1. LaCoAl4 (Pmma), r2SCAN structure, axes b < c < a: PBEsol + Boltzmann transport with a constant mean free path (remark: not checked against measurements) transverse orbital magnetoresistance ratio averaged over three axes for field times mean free path of 100 T nm 3.6 %, transverse orbital magnetoresistance ratio averaged over three axes for field times mean free path of 1000 T nm 90 %, orbital magnetoresistance with field parallel to current (average of three axes, B times mean free path = 100 T nm) 0.89 %, orbital magnetoresistance with field parallel to current (average of three axes, B times mean free path = 1000 T nm) 9.2 %
2. dissociative electron attachment to gas-phase WF₃Cl yielding WF₃⁻ + Cl: B2GP-PLYP-D3(BJ)//ωB97X-D3(BJ) (remark: not checked against measurements; a ground state's spin is unsure) thermochemical threshold at 0 K 2.64 eV
3. gas-phase ion-pair formation e⁻ + Sb(OMe)2 → Sb(OMe)⁻ + OCH3⁺ (rearranged) + e⁻: ωB97M-V//ωB97X-D3(BJ) (remark: not checked against measurements) thermochemical threshold at 0 K 8.82 eV
4. δ-dinickel silicide: DFT-PBEsol (remark: not checked against measurements) ħ²ω_p² (Drude, E ∥ a) 18.7 eV², (ħω_p,b)² 20.3 eV², square of the intraband plasma energy along the c axis 17.2 eV²
5. antipolar orthorhombic (Pbca) HfO₂ doped with 6.25 cat.% Al, charge-compensated by oxygen vacancies on 1.56% of the O sites, +1% biaxial strain relative to the polar phase's (111) plane, lowest-energy orientation for this phase, one Hf₃₀Al₂O₆₃ SQS cell: DFT-r2SCAN (remark: not checked against measurements) energy relative to the polar orthorhombic Pca2_1 film 7.5 meV per formula unit
6. gaseous WOI: PBE0-D3(BJ) molecular dipole 1.51 D, HOMO energy -6.75 eV, computed energy gap between the HOMO and LUMO 3.70 eV, ZPVE 8.0 kJ/mol, molar entropy in the standard state at 298 K 328 J/(mol K)
7. clean Ge(001)-(2×1), reaction BH3(g) → BH2* + H* (dissociative adsorption; BH2 goes to the B atom and H to the Ge atom) at the two atoms of one dimer (bare Ge and bare B), lateral cell area of 2.56 nm²: RPBE//r2SCAN+rVV10 (remark: not checked against measurements) E_ads before reaction (negative = bound) -1.58 eV, E(product) − E(separated reactants) -1.07 eV
8. β-Si3N4(0001) with 6.0 NH2 and 6.0 NH per nm², band of the antisymmetric N-H stretch of NH2 bonded to Si (2 modes per cell) at the reacting site after the step N-MoF5* + NH3 → N-MoF4(NH2)* + HF (earlier: MoF6 binds at N-H and loses F as HF; one surface proton had also moved), 1.5 nm² cell: r2SCAN+rVV10 (remark: not checked against measurements; the product may have lower forms) surface-normal component of the infrared intensity per cell 8.8 km/mol
9. clean RuAl(110), surface Al atom (bonded to 6 Ru and 3 Al, and to F of the adsorbate; 0.1 Å above the adsorbate-free surface's top heavy atom) beside adsorbed atomic F, adsorbed at an areal density of 1.00/nm²: RPBE ΔSCF on r2SCAN+rVV10 geometries (remark: its lab check passed, but had no case like this) binding energy offset of the aluminum 2p3/2 photoemission peak from the substrate's own peak 0.68 eV
10. gas-phase electron-impact dissociative ionization e + C₂F → CF⁺ + C + 2e, parent molecule: fluoroethynyl radical: B2GP-PLYP-D3(BJ)//ωB97X-D3(BJ) (remark: not checked against measurements) thermochemical threshold at 0 K 14.36 eV
11. bare CoSi2(111), ending in a Si-Co-Si trilayer, surface Co atom (bonded to 7 Si, and to Si of the adsorbate; 0.4 Å below the adsorbate-free surface's top heavy atom) beside intact adsorbed SiH2(NEt2)2, coverage 0.91 per nm²: RPBE ΔSCF on r2SCAN+rVV10 geometries (remark: its lab check passed, but had no case like this; partly dissociated, with a bond stretched by over 18%; its calibration, in a metal, may not carry over; at best metastable, as a reacted form is lower) Co 2p3/2 binding energy (referenced to the Fermi level, calibrated to one measured line) 778.68 eV
12. gas-phase reaction SnF4 + H2O → SnF3(OH) + HF: r2SCAN-D4//PBE0-D3(BJ) (remark: not checked against measurements; the saddle lies below the separated products; the reactants first form a complex; the barrier from the reactants' complex may be much higher) apparent enthalpy barrier of the single step at 298 K, relative to infinitely separated reactants -18.1 kJ/mol
13. carborundum (SiC) (P6₃mc), one Bi atom replacing one Si atom at the (5,3)-type triple Shockley SF on (0001), 4H, Zhdanov sequence towards the Si face, q = +1: r2SCAN (VASP) (remark: not checked against measurements; uncertain by about 0.01 eV from the potential step across the fault) segregation energy (on the site nearest the fault plane, negative if bound, from the bulk's hexagonal site, from the side of the polar fault on which the guest's energy is lower) 0.209 eV, segregation energy (on the lowest site near the fault, negative if bound, from the bulk's hexagonal site, from the side of the polar fault on which the guest's energy is lower) 0.133 eV
14. InGaZnO₄ with an amorphous structure, O atom (of a hydroxyl; neighbours Zn at 2.00 Å (which has 4 O), Zn at 2.03 Å (4 O), Zn at 2.04 Å (4 O); H at 0.978 Å; 0.98 Å from the defect) at interstitial H (charge +1; as a hydroxyl; nearest metals Zn at 2.3 Å, Zn at 2.6 Å, Zn at 2.6 Å, Zn at 2.7 Å and Ga at 2.8 Å), broadened by 1 eV, energy scale aligned to the experimental peak of ZnO: r2SCAN with half a core hole (remark: such values missed their lab check; a learned potential made the glass) oxygen K-edge photoabsorption onset (defined by σ reaching 0.25 Mb) 533.87 eV, O K-edge XAS intensity-weighted average energy (IWAE, 528–548 eV) 540.40 eV, O K-edge NEXAFS peak position (1st of 2) 539.4 eV, absorption peak position E_peak at the O K edge (peak 2 of 2) 541.4 eV
15. the aqueous cleavage of the Ge-N bond of Ge(OH)3-NH2 (a cluster model of the oxidised surface of a nitride of Ge) by acid hydrolysis with H3O⁺, 3 further explicit waters, etchant at 1 mol/L, associative path: ωB97M-V/SMD//B3LYP-D4 (remark: this method missed its lab check; the change with temperature is unreliable) largest free energy barrier at 80 °C measured from the reactants or any preceding minimum 48.9 kJ/mol, log10 of the Eyring rate constant per bond (s⁻¹) at 80 °C and 1 M etchant 5.6, largest free energy barrier at 160 °C measured from the reactants or any preceding minimum 50.1 kJ/mol, log10 of the Eyring rate constant per bond (s⁻¹) at 160 °C and 1 M etchant 6.9
16. amorphous oxide with a metal composition of In:Ga:Zn = 3:1:2, O atom (bonded to 1 In and 2 Zn at 1.92 to 2.12 Å), defect-free, melt-quenched sample 3: LAK on r2SCAN geometries (remark: such values missed their lab check; a learned potential made the glass) electric quadrupole coupling constant C_Q of the O-17 nucleus 2.41 MHz
17. clean TiN(100), Cl atom (bonded to Si, and to Ti of the surface; Cl-Si 2.12 Å, Cl-surface Ti 2.77 Å) of intact adsorbed Si(nPr)Cl3, adsorbed at an areal density of 0.86/nm²: RPBE ΔSCF on r2SCAN+rVV10 geometries (remark: not checked against measurements; at best metastable, as a reacted form is lower; a bond of the surface opens) core-level Cl 2p3/2 binding-energy shift (relative to Cl bonded to Si in gaseous Si(nPr)Cl3, after adding the adsorbate-free surface's work function) -3.02 eV
18. electron-impact ion-pair formation from gas-phase GeH(CF₃) giving rearranged Ge(CF₃)⁺ and H⁻: ωB97M-V//ωB97X-D3(BJ) (remark: not checked against measurements) thermochemical threshold at 0 K 9.33 eV
19. SiH₂OH bound to the silicon-terminated (101̄1) face of hexagonal-phase MoSi₂: RPBE//rev-vdW-DF2 (remark: the same calculation in rev-vdW-DF2 missed its lab check; the surface itself rearranges; some starts fell apart, so it may be short-lived) formation energy relative to H₂O(g), SiH₄(g) and H₂(g) -0.91 eV
20. amorphous oxide with a metal composition of In:Ga:Zn = 5:1:3, O atom (of a hydroxyl; neighbours Ga at 1.95 Å (which has 4 O), Zn at 1.96 Å (4 O), In at 2.43 Å (5 O); H at 1.082 Å; 1.08 Å from the defect) at interstitial H (charge -1; as a hydroxyl; nearest metals Zn at 2.4 Å, Ga at 2.5 Å, In at 2.6 Å, In at 2.7 Å and In at 2.8 Å): HSE06 on r2SCAN geometries (remark: such values missed their lab check; a learned potential made the glass; metals trap two of the electrons, and in HSE06 such forms are almost never as stable as charge +1; the sign means little, as η is near 1) electric quadrupole coupling constant C_Q of the O-17 nucleus 1.78 MHz, EFG asymmetry parameter η 0.67
21. a-In-Ga-O (cation ratio In:Ga = 1:2), Ga atom (bonded to 5 O at 1.84 to 2.13 Å), defect-free, melt-quenched sample 1: LAK on r2SCAN geometries (remark: such values missed their lab check; a learned potential made the glass) nuclear quadrupole coupling constant C_Q of ⁷¹Ga -16.5 MHz
22. α-cristobalite SiO₂(101) surface with 4.9 single silanol groups per nm², band of the O-H stretch of OH bonded to Si (one mode per cell) at the reacting site before the step O-SiH3* + H2O → O-SiH2(OH)* + H2 (earlier: SiH3(NiPr2) binds at O-H and loses NiPr2 as HNiPr2), A_cell = 1.6 nm²: r2SCAN+rVV10 (remark: not checked against measurements) surface-normal component of the infrared intensity per cell 44 km/mol
23. the gas-phase dissociative ionization e⁻ + CF3O → CF3 + O⁺ + 2 e⁻, parent molecule: trifluoromethoxy radical: PBE0-D3(BJ)//ωB97X-D3(BJ) (remark: not checked against measurements) thermochemical threshold at 0 K 18.00 eV
24. reaction Ru(cymene)(chd)* → Ru(cyclo[C(C(CH3)2)CHCHC(CH3)CHCH])(chd)* + H* on Ru(0001) precovered with 5.7 NH per nm², 1.59 nm² cell, chd: 1,3-cyclohexadiene, cymene: p-cymene: harmonic transition-state theory on rev-vdW-DF2 (remark: this method missed its lab check on clean surfaces' barriers; the barrier may be too high, as the path starts above the reactants' lowest state; any barrier to entering the layer is left out; may be too fast, as any rise to the separated fragments isn't counted) log10 of the probability of reaction per impinging gas molecule at 300 °C, provided the layer does not block it -1.0
25. V_O–N complex near the a-SiO₂/a-InGaZnO₄ interface, distance from interface 1 into the amorphous InGaZnO₄: 6.4 Å: DFT-r2SCAN (remark: one site in one model; shallow levels aren't counted; includes a wider rearrangement of the stack) thermodynamically stable charge state with EF at the valence band maximum of amorphous InGaZnO₄ 4 e, most stable charge state when EF lies at the CBM of a-InGaZnO₄ -1 e
26. adsorbed O₃ on a bare β-Ga₂O₃ (010) surface, molecularly adsorbed at 0.73 per nm²: r2SCAN+rVV10 (remark: the program warned about an electronic state; the gap nearly closes, so it's sensitive to the cell and method; the surface is metastable, as it has a lower form) ΔE_ads (negative means binding) -2.06 eV
27. the gas-phase ion-pair formation e⁻ + Si(iBu)Cl2 → SiCl2⁻ + iBu⁺ (rearranged) + e⁻: B2GP-PLYP-D3(BJ)//ωB97X-D3(BJ) (remark: not checked against measurements) thermochemical threshold at 0 K 7.27 eV
28. gaseous RhCl(CO): ωB97M-V//ωB97X-D3(BJ) (remark: the singlet is spin-contaminated, so the true gap may be twice this) relative energy of the singlet (triplet taken as zero) 21.3 kJ/mol
29. otherwise clean Ge(001)-2×1 with in-plane strain ε∥ = −3.0%, reaction H* + H* → H2(g) (recombinative desorption) at the two atoms of one dimer (Ge-H and Ge-H), lateral cell area of 2.41 nm²: r2SCAN+rVV10 (remark: other bonds change too; the surface rearranged as it relaxed) d(H–H) at the TS (bond formed) 1.11 Å, TS bond length of the shorter of the two Ge–H bonds that are cleaved 1.69 Å, R(Ge-H) in the transition-state geometry, longer of the two bonds broken 2.01 Å, lower limit of the transition-state imaginary frequency 1179 cm⁻¹
30. ZrO₂(1̄11) (monoclinic, fluorinated surface, 18.0 F/nm²), reaction ZrH2* + 2 F* → Zr vacancy + ZrH2F2(g) at a top Zr atom (originally bonded to already come out onto the surface, 6.4 Å from its site, and has 6 F), rebuilt surface, 1.33 nm² simulation cell: rev-vdW-DF2//r2SCAN+rVV10 (remark: not checked against measurements; includes a rearrangement of the surface; the surface has many rebuilt forms, and lower ones may exist; the surface is metastable, as it has a lower form) energy cost of releasing the etch product from the surface into the gas phase 2.53 eV
31. borophosphosilicate glass (Si₂₈B₆P₄O₇₅, B:P:Si = 3:2:14), reaction B-O + H2 → B-H + H-O of one molecule with one B-O bond, attack on B in one BO3 unit, breaking a representative 1.37 Å bond to the O that bridges 1 B and 1 Si at 138°: rev-vdW-DF2 on r2SCAN+rVV10 geometries (remark: the same calculation in r2SCAN+rVV10 missed its lab check on reaction energies; the glass is a bond-switching model) energy of the product minus that of the free molecule plus the empty glass 0.95 eV
32. ZrNi₂Si₂ (I4/mmm), (110) surface orientation, [11̄0] transport direction, no grain boundaries, purely diffuse surface scattering: r2SCAN + a Boltzmann size-effect model (remark: not checked against measurements; its bulk resistivity comes from a calculation that missed its lab check) thin-film resistivity at 295 K and 5 nm thickness 24.2 μΩ·cm, thin-film resistivity at 295 K and 10 nm thickness 20.1 μΩ·cm, thin-film resistivity at 295 K and 20 nm thickness 17.9 μΩ·cm